r²SCAN run on Ba2Zn2GeSn [P-6m2, hexagonal] finished: density of states within about 0.4 eV of the Fermi level = 0.299 states/eV per atom
HSE run on SnCd2Pb2Se5 [R-3m, rhombohedral] finished: volume = 26.3 Å³ per atom
HSE run on NaLiBe2As2 [P-3m1], (11-20) surface, 9.5 Å film finished: computed smallest direct gap = 1.851 eV
HSE12s run on LiO [Pnma], (001) surface, 12.3 Å film finished: electron affinity = 1.02 eV
PBE0 run on Al2Ca2SiGeO8F2 [C2, monoclinic] finished: computed band gap = 7.36 eV
r²SCAN run on NiCo5Cr2 [I4/mmm, tetragonal] (remark: doubtful: the cells may be in different spin or electronic states, so their differences needn't come from the stated change) finished: largest spin moment on one atom = 2.429 μB, energy of mixing from CrNi3 and CrCo3 in the Pm-3m structure = 7.621 meV/atom
r²SCAN run on NiVSi [P3m1, trigonal], Ge_Si (next to 4 Ni), 1 in 12 finished: density of states within about 0.4 eV of the Fermi level = 0.576 states/eV per atom, spin polarisation near the Fermi level = 4.41 %, net spin moment of the cell = 7.72 μB, largest spin moment on one atom = 1.076 μB
r²SCAN run on CoZnMg2F8 [P-1, triclinic] finished: mean distance from Zn to its 6 nearest neighbours = 2.035 Å